Calculated properties

Q: What does DFT-r2SCAN give for Sr₂TiSnO₆ [I4/m, tetragonal] (remark: doubtful: the cell and its end members may not have kept one structure)?
A: The energy of mixing from SrTiO3 and SrSnO3 in the I4/mcm structure is 4.498 meV/atom.